Computed values

La2IrAg (space group R-3m), (11-20) surface, 8.4 Å slab
functional: vdW-DF-cx
density of states N(E) averaged over approximately E_F ± 0.2 eV: 0.515 states/eV per atom

Zr2MnCu (space group P4/mmm)
functional: r2SCAN meta-GGA
atomic volume: 16.7 Å^3/atom

Mg3AuZn2 (space group P4/mmm), Zn-site Cd (CdZn), on 1 of 8 sublattice sites
functional: PET-OMat-S (machine-learned potential)
substitutional energy: 0.04 eV

PuCl3 (space group P63/m), (0001) surface, 4.2 Å slab
functional: r2SCAN meta-GGA
largest atomic spin magnetic moment: 4.732 Bohr magnetons

KNaTeBr6 (space group P312), neutral Li interstitial, 27-atom cell
functional: DFT-LDA
remark: doubtful
net magnetic moment of the simulation cell (spin only): 0.000 Bohr magnetons
largest atomic spin magnetic moment: 0.000 Bohr magnetons

MoReS3Te (space group Pm)
functional: r2SCAN+D3(BJ)
a-axis length: 5.593 Å
cell length b: 3.219 Å
lattice parameter c: 6.741 Å
volumetric mass density: 7.140 g cm⁻³
mean NN distance: 2.447 Å
conventional unit cell angle β: 104.2 deg

WSe6ICl6 (space group P-1), Se-site S (SSe) (site 3 of 3), on 1 of 12 sublattice sites
functional: r2SCAN+D3(BJ)-ATM+SOC
remark: doubtful: it includes the strain energy of another functional's geometry
substitutional energy: -0.03 eV

TiWSi (space group Pnma), neutral Ti vacancy (VTi), 24-atom supercell, referenced to the pure elements
functional: r2SCAN-L
remark: doubtful: it includes the strain energy of another functional's geometry
defect formation energy: 3.40 eV

BaMgAuAg (space group R3m), neutral Ba vacancy (VBa), 32-atom supercell, referenced to the pure elements
functional: PET-MAD-S 1.6 (machine-learned potential)
defect formation energy: 2.68 eV

Ag2InGaGeO6 (space group C2)
functional: DFT-LDA
computed E_g: 0.74 eV

Bi2O2ClBr, neutral Br vacancy in a sheet, under -2% of biaxial strain in its plane, 24-atom cell
functional: DFT (PBEsol)
remark: doubtful: the moment doesn't fit the electron count, so bands are partly filled on this k-mesh
computed maximum gap around the Fermi energy: 2.212 eV
computed energy gap between occupied and unoccupied states: 0.000 eV

BaCeI4 (space group C2/c)
functional: r2SCAN meta-GGA
density of states N(E) averaged over approximately E_F ± 0.4 eV: 0.423 states/eV per atom
near-E_F spin polarization: 74.34 %
largest atomic spin magnetic moment: 1.619 Bohr magnetons

ZnSnSbBi (space group R3m)
functional: r2SCAN meta-GGA
a-axis length: 4.550 Å
lattice parameter c: 22.14 Å
volumetric mass density: 6.463 g cm⁻³
mean NN distance: 2.743 Å
shortest interatomic distance: 2.678 Å

Mg2SiO4 (space group P-3m1), Si-site Mo (MoSi), on 1 of 6 sublattice sites
functional: DFT (PBEsol)
substitutional energy: 5.21 eV

K2HgGeI6 (space group R3)
functional: DD-r2SCANH
remark: doubtful: the step to a band edge, which was taken from another method's bands, may not hold here
computed maximum gap around the Fermi energy: 3.968 eV
computed energy gap between occupied and unoccupied states: 3.968 eV

In3AlN3P (space group P3m1), (11-20) surface, 8.9 Å slab
functional: HSE06 hybrid DFT
remark: doubtful: it includes the strain energy of another functional's geometry
surface formation energy: 0.49 J/m^2

La2PdCu3Sn4 (space group C222), Sn-site Ge (GeSn) (site 2 of 3), on 1 of 12 sublattice sites
functional: r2SCAN+SOC
density of states N(E) averaged over approximately E_F ± 0.4 eV: 0.417 states/eV per atom

NiAs-type AlP (space group P63/mmc), (10-10) surface, 15.5 Å film
functional: DFT (PBEsol)
density of states N(E) averaged over approximately E_F ± 0.2 eV: 0.226 states/eV per atom

TiNbCo4Ag2 (space group P-4m2), neutral Co vacancy (VCo) (next to 4 Ag, 4 Co and 4 Nb), 32-atom supercell, referenced to the pure elements
functional: MACE-MPA-0 (machine-learned potential)
defect formation energy: 1.39 eV

TiMoSi (space group Pnma), (001) surface, 8.0 Å film
functional: vdW-DF2
density of states N(E) averaged over approximately E_F ± 0.2 eV: 0.623 states/eV per atom

In3Ga2AsSb4 (space group Cm)
functional: HISS
computed E_g: 0.59 eV

Co3Ag2Cu3 (space group P3m1)
functional: MACE-MPA-0 (machine-learned potential)
single-crystal elastic constant C44: 30.80 GPa
ν (Hill average): 0.343

Sr2Au6AgZn (space group C2/m), neutral interstitial H atom (H_i), supercell of 30 atoms
functional: r2SCAN+rVV10+SOC
density of states N(E) averaged over approximately E_F ± 0.4 eV: 0.327 states/eV per atom

Co4Pt5Zn (space group P4/mmm), (110) surface, 3.8 Å slab
functional: r2SCAN+rVV10
work function Φ: 5.15 eV